orthorhombic Pd₃Ag₄Au₄ (space group Amm2) by r²SCAN → states at Fermi level with spin-orbit coupling 0.29 per eV per atom
C8H24F6N2Tc (space group R-3) by r2SCAN+rVV10 shifted to the HSE06 gap → refractive index at long wavelengths 1.50, electronic permittivity 2.26, refractive index at 589 nm 1.51, birefringence at long wavelengths 0.002, birefringence at 589 nm 0.002, Abbe number 74
tetragonal Ti₂Rh₃ (space group I4/mmm) by r²SCAN → interband ε2 (3 eV) 26, interband ε2 (5 eV) 13
cubic Ti₂TcRu (space group Fm3̄m) by r²SCAN → wavelength (dip in reflectance) 460 nm, reflectance (dip in reflectance) 59 %